Calculated properties

A neutral Ag vacancy ($\mathrm{V_{Ag}}$) in AgLaSb$_{2}$ (P4/nmm, no. 129) (32-atom cell, chemical potentials of the pure elements) was studied in PBEsol, where its defect formation energy equals 0.9 eV.
Within PBE+D3(BJ), BiSbSe2I2 (Pmc21) is found to have an electron band mass of 0.26 m0.
NbTaLiNaO$_{6}$ (C2, no. 5) was studied in PBEsol, where its ΔH$_{f}$ equals -2.6 eV/atom.
Sn$_{3}$Ge$_{6}$Se$_{2}$S$_{4}$Te$_{3}$ (Cm, no. 8) was studied in PET-OMAD-S (machine-learned potential), where its mean atomic volume equals 24 Å³ per atom.